Computed values

diffusive transport of boron along the Σ3[1-10](111) symmetric tilt GB in molybdenum (bcc) by PBEsol (remark: the same calculation in r2SCAN missed its lab check) → solute segregation energy from the preferred site in bulk molybdenum (negative for binding) -2.79 eV